Calculated properties

When the neutral P vacancy in Sc2PBi (#166) (cell size N_atoms = 28) is calculated with r2SCAN meta-GGA, the mean radial displacement of the defect's first coordination shell (positive outward) is 0.132 Å and the maximum change in position of a host atom is 0.136 Å. We ran r2SCAN+SOC on TaPd5Ag2 (#69) and found that its density of states within about 0.4 eV of the Fermi energy is 0.403 states/eV per atom. We ran DFT-LDA on ZrTiAg8 (#12) and found that its E_form is -0.04 eV/atom. We ran DFT (PBEsol) on Nb2V3Mo2 (10-11) (#166) (slab thickness = 7.5 Å) and found that its density of states within about 0.2 eV of the Fermi energy is 1.096 states/eV per atom.